{"compound": "Co13Zn3", "space_group": "Amm2", "method": "r2SCAN", "net magnetization [μB per atom]": 1.53}
{"compound": "KPdPu2S4", "space_group": "Cmcm", "method": "r2SCAN", "net magnetization [μB per atom]": 1.13}
{"compound": "K2LaPuO4", "space_group": "P2/m", "method": "r2SCAN+U", "net magnetization [μB per atom]": 0.00}
{"compound": "Cu2U3Se7", "space_group": "P6_3", "method": "r2SCAN", "net magnetization [μB per atom]": 0.50}
{"compound": "ScHf3Ti2", "space_group": "P-62m", "method": "r2SCAN", "net magnetization [μB per atom]": 0.00}
{"compound": "CrNi12Si3", "space_group": "P4/mmm", "method": "r2SCAN", "net magnetization [μB per atom]": 0.11}
{"compound": "Sc6Co5Al", "space_group": "Immm", "method": "r2SCAN", "net magnetization [μB per atom]": 0.21}
{"compound": "V12Si3As", "space_group": "Pmmm", "method": "r2SCAN", "net magnetization [μB per atom]": 0.10}